Calculations on HfIr2Si2 (P4/nmm) with r2SCAN meta-GGA yield a resistivity times mean free path along worst axis of 22.4 ×10⁻¹⁶ Ω m².
Calculations on LuOsB4 (Pbam, No. 55) with r2SCAN meta-GGA yield an absorption of a small sphere in water (400 to 700 nm) of 11 μm²/μm³ and an absorption of a small sphere in water (700 to 1350 nm) of 6.8 μm²/μm³.
Calculations on NaCuNi2F8 (Cmmm, No. 65) with r²SCAN+U yield an energy above hull of 20 meV/atom and a density of 4.34 g/cm³.
With r2SCAN meta-GGA, we obtain for Hf4IrAu (P4/mmm) a wavelength (dip in reflectance) of 410 nm and a reflectance (dip in reflectance) of 48 %.
Calculations on CoNi9Cu2 (P4/mmm) with r2SCAN meta-GGA yield a quadrupole coupling size (Cu) of 2.34 MHz and a highest NQR line (Cu) of 1.17 MHz.
With r2SCAN meta-GGA, we obtain for Zr6IrGe2 (P-62m) a volume of 20.3 Å³/atom.
Calculations on RbTl2NpF8 (I-4m2, No. 119) with r²SCAN+U yield an energy of formation of -2.96 eV/atom.
With r2SCAN meta-GGA, we obtain for MnRhPdZn (F-43m, No. 216) a largest spin moment within a sphere of 4.00 μB.